1. polar orthorhombic ZrO2 with Ti substituting for 18.8% of the cations, zero stress, one Zr26Ti6O64 SQS supercell, coherent switching path through the t-phase: r2SCAN+rVV10 V/N_cation at the transition state 33.30 Å³, calculated E_g (at the transition state) 3.36 eV
2. amorphous In-Ga-O with In:Ga = 1:5, Ga atom (bonded to 4 O; 3.85 Å from the defect) at an O vacancy holding one H (charge +1; as H on metal; the missing O was bonded to 3 Ga; nearest metals Ga at 1.8 Å, Ga at 1.8 Å, Ga at 2.2 Å, Ga at 3.5 Å and Ga at 3.9 Å): LAK on r2SCAN geometries (remark: such values missed their lab check; a learned potential made the glass) ⁷¹Ga quadrupolar coupling constant C_Q -10.4 MHz
3. tetragonal Al3Zr (zirconium trialuminide) (I4/mmm), ZrAl3-type (D0_23), 0.2 at.% Al-rich: PBEsol + transition-state theory with r2SCAN vibrations (remark: the same calculation in r2SCAN missed its lab check on diffusion in compounds; a lower path may exist) E_a of Zr net-transport diffusivity (not tracer) at 300 °C, ⊥ c 3.56 eV, log10 D of Zr (D in cm²/s, net transport, not tracer) at 100 °C, perpendicular to the c axis -50.2, log10 D of Zr (D in cm²/s, net transport, not tracer) at 300 °C, perpendicular to the c axis -33.7, log10 D of Zr (D in cm²/s, net transport, not tracer) at 400 °C, perpendicular to the c axis -29.0
4. amorphous In-Ga-Zn-O (In:Ga:Zn = 2:1:1), Zn atom (bonded to 4 O; 3.40 Å from the defect) at interstitial H (charge -1; as a hydroxyl; nearest metals In at 2.6 Å, In at 2.6 Å, Ga at 2.6 Å, In at 3.0 Å and In at 3.1 Å): r2SCAN (remark: not checked against measurements; a learned potential made the glass; it may ionize in a larger cell; metals trap two of the electrons, and in HSE06 such forms are almost never as stable as charge +1; includes a lasting rearrangement of the glass; without the cell's charged background, about 0.2 eV higher per unit of positive charge; with the core hole its sign may differ) ΔE_B(Zn 1s, initial state) with respect to the pristine-film Zn average -0.38 eV, Zn 1s binding energy shift without final-state effects, relative to the same atom in the absence of the defect 0.11 eV
5. α-cristobalite SiO2(101) surface with a single-silanol density of 4.9 nm⁻², reaction O-H* + MoOCl4 → O-MoCl4(OH)* (addition across a double bond), 1.63 nm² surface cell: transition-state theory on HSE06-D3(BJ)//r2SCAN+rVV10 (remark: not checked against measurements; a higher saddle may lie on the way) log₁₀ of the rate of crossing the barrier from the gas, per free site, in s⁻¹, at p = 1 Torr and T = 100 °C -2.7, log₁₀ of the rate of crossing the barrier from the gas, per free site, in s⁻¹, at p = 1 Torr and T = 200 °C -2.1, log₁₀ of the rate of crossing the barrier from the gas, per free site, in s⁻¹, at p = 1 Torr and T = 300 °C -1.7, log₁₀ of the rate of crossing the barrier from the gas, per free site, in s⁻¹, at p = 1 Torr and T = 400 °C -1.4, lg(k/s⁻¹), adsorbed state → TS, at 100 °C -2.7, lg(k/s⁻¹), adsorbed state → TS, at 200 °C 0.5
6. aqueous cleavage of the Zn-O bond of Zn(OH)(H2O)2-OZn(OH)(H2O)2 (a cluster model of an oxide of In, Ga, Zn or Sn, such as IGZO or ITO) by two HF, 3 additional explicit water molecules, 1 M preassociated etchant, incoming ligand binds to the metal first: LC-ωPBE-D3(BJ)/SMD//B3LYP-D4 (remark: this method missed its lab check; the metal has fewer neighbors than in many solids, so may react far more easily than its film; the metal may hold too few waters; ωB97M-V's barriers on metals are below measured ones; forms with a further bridge, which can be much lower, were left out) ΔG‡(25 °C, largest rise from reactants or any earlier minimum, incl. off-path) 37.6 kJ mol⁻¹, common logarithm of the transition-state theory (TST) rate per bond per second with 1 molar pre-associated etchant at 25 °C 6.2
7. amorphous InGaZnO4, O atom (neighbours Ga at 1.93 Å (which has 4 O), Zn at 2.01 Å (5 O), Zn at 2.06 Å (4 O), In at 2.23 Å (6 O); 3.59 Å from the defect) at an O vacancy (charge +2; the missing O was bonded to 1 In and 3 Zn; nearest metals Zn at 2.0 Å, In at 2.2 Å, Zn at 2.4 Å, Zn at 2.7 Å and Zn at 3.3 Å), 1 eV broadening, energy scale calibrated to ZnO's measured peak: LAK with a full core hole on r2SCAN geometries (remark: such values missed their lab check; a learned potential made the glass; includes a lasting rearrangement of the glass) rising-edge energy at 0.25 Mb in the O K-edge absorption spectrum 532.17 eV, E_centroid (O K-edge XAS, 528–548 eV) 538.40 eV, position of the 1st of 4 absorption peaks at the O K edge 534.0 eV, energy position of oxygen K-edge XANES peak 2 of 4 537.7 eV, O K-edge absorption peak energy (3rd of 4 peaks) 540.6 eV, energy position of peak 4 of 4 in the O K-edge X-ray absorption near-edge structure 543.6 eV
8. pair of neutral Ca and Ga atoms in vacuum, for the lowest state found, signed by the polarity of the gallium end: scalar-relativistic r2SCAN permanent dipole moment (PDM) at R = 1.1 Å -6.87 D, permanent dipole moment (PDM) at R = 1.2 Å -7.00 D, permanent dipole moment (PDM) at R = 1.3 Å -7.11 D, permanent dipole moment (PDM) at R = 1.4 Å -7.22 D, permanent dipole moment (PDM) at R = 1.5 Å -7.33 D, permanent dipole moment (PDM) at R = 1.6 Å -7.45 D